When antipolar orthorhombic (Pbca) Hf0.5Zr0.5O2 with Y on 12.5% of the cation sites and compensating vacancies on 3.12% of the O sites (clamped to the polar phase's (001) plane at -2% biaxial strain, in its own lowest orientation, one quasi-random Hf14Zr14Y4O62 cell) is calculated with r2SCAN (remark: not checked against measurements), the energy referenced to the polar Pca21 film is -30.6 meV per formula unit.
When monoclinic HfO2, space group P21/c, doped with scandium (12.5% of cation sites) and containing 3.12% compensating oxygen vacancies (clamped to the polar phase's (001) plane at -2% biaxial strain, in its own lowest orientation, one quasi-random Hf28Sc4O62 cell) is calculated with r2SCAN+rVV10 (remark: not checked against measurements), the energy referenced to the polar Pca21 film is -25.7 meV per formula unit.
When ZrO2 + 6.25 at.% Ga (cation basis), orthorhombic Pbca, antipolar, with 1.56% of O sites empty to balance the dopant charge (clamped to the polar phase's (001) plane at +3% biaxial strain, in its own lowest orientation, one quasi-random Zr30Ga2O63 cell) is calculated with PBEsol (remark: not checked against measurements; the polar phase is strongly distorted), the energy referenced to the polar Pca21 film is 1.0 meV per formula unit.
When tetragonal (P42/nmc) Hf0.5Zr0.5O2 (clamped to the polar phase's (101) plane at -3% biaxial strain, in its own lowest orientation, one quasi-random Hf16Zr16O64 cell) is calculated with HSE06 on r2SCAN+rVV10 geometries (remark: the same calculation in r2SCAN+rVV10 missed its lab check), the energy referenced to the polar Pca21 film is 41.5 meV per formula unit.
When Ce:HfO2 in the antipolar Pbca phase, 12.5 cation% Ce (clamped to the polar phase's (111) plane at 0% biaxial strain, in its own lowest orientation, one quasi-random Hf28Ce4O64 cell) is calculated with PBEsol (remark: not checked against measurements), the energy referenced to the polar Pca21 film is -5.5 meV per formula unit.
We ran PBEsol on HfO2 + 6.25 at.% Sr (cation basis), orthorhombic Pbca, antipolar, with 3.12% of O sites empty to balance the dopant charge (clamped to the polar phase's (111) plane at 0% biaxial strain, in its own lowest orientation, one quasi-random Hf30Sr2O62 cell) (remark: not checked against measurements) and found that its energy referenced to the polar Pca21 film is -23.4 meV per formula unit.
We ran PBEsol on monoclinic HfO2, space group P21/c, doped with aluminum (12.5% of cation sites) and containing 3.12% compensating oxygen vacancies (clamped to the polar phase's (001) plane at -2% biaxial strain, in its own lowest orientation, one quasi-random Hf28Al4O62 cell) (remark: not checked against measurements; a more distorted form of the stress-free polar phase is lower) and found that its energy referenced to the polar Pca21 film is -78.1 meV per formula unit.
We ran HSE06 on r2SCAN+rVV10 geometries on antipolar orthorhombic (Pbca) ZrO2 with N on 3.12% of the anion sites and compensating vacancies on 1.56% of the O sites (clamped to the polar phase's (001) plane at +2% biaxial strain, in its own lowest orientation, Zr32O61N2 cell) (remark: not checked against measurements) and found that its energy referenced to the polar Pca21 film is -13.1 meV per formula unit.
We ran r2SCAN+rVV10 on polar Pca2₁ ZrO2 containing La on 6.25% of cation sites together with compensating O-site vacancies on 1.56% of O sites (clamped to the polar phase's (001) plane at +2% biaxial strain, in its own lowest orientation, one quasi-random Zr30La2O63 cell) (remark: not checked against measurements) and found that its energy referenced to the polar Pca21 film is -14.1 meV per formula unit.
When tetragonal (P42/nmc) Hf0.5Zr0.5O2 with Be on 3.12% of the cation sites and compensating vacancies on 1.56% of the O sites (clamped to the polar phase's (111) plane at 0% biaxial strain, in its own lowest orientation, one quasi-random Zr16Hf15BeO63 cell) is calculated with PBEsol (remark: the same calculation in r2SCAN+rVV10 missed its lab check), the energy referenced to the polar Pca21 film is 17.4 meV per formula unit.
When the noncentrosymmetric orthorhombic Pca2₁ polymorph of ZrO2 (clamped to the polar phase's (011) plane at +1% biaxial strain, in its own lowest orientation) is calculated with r2SCAN+rVV10 (remark: not checked against measurements), the energy referenced to the polar Pca21 film is 0.0 meV per formula unit.
We ran LDA on polar Pca2₁ Hf0.5Zr0.5O2 containing Ba on 3.12% of cation sites together with compensating O-site vacancies on 1.56% of O sites (clamped to the polar phase's (001) plane at -2% biaxial strain, in its own lowest orientation, one quasi-random Zr16Hf15BaO63 cell) (remark: not checked against measurements) and found that its energy referenced to the polar Pca21 film is -23.4 meV per formula unit.